First-principles data

[DFT-r2SCAN] w-AlN, Hf-Sc pair (Hf_Al–Sc_Al), defect charge of +1 (remark: such values missed their lab check): defect-induced change in the 1s binding energy of one nitrogen atom 1.3 Å from the center of the defect (initial-state model, relative to the perfect crystal) = 0.74 eV, defect-induced change in the 1s binding energy of one nitrogen atom 2.0 Å from the center of the defect (initial-state model, relative to the perfect crystal) = 0.57 eV, initial-state contribution to the N 1s XPS binding-energy shift from the pristine crystal, averaged over 2 atoms 2.6 Å from the defect centre = 0.74 eV, initial-state contribution to the N 1s XPS binding-energy shift from the pristine crystal, averaged over 2 atoms 3.1 Å from the defect centre = 0.10 eV, defect-induced change in the 1s binding energy of one nitrogen atom 3.5 Å from the center of the defect (initial-state model, relative to the perfect crystal) = 0.87 eV, defect-induced change in the 1s binding energy of one nitrogen atom 4.2 Å from the center of the defect (initial-state model, relative to the perfect crystal) = 0.81 eV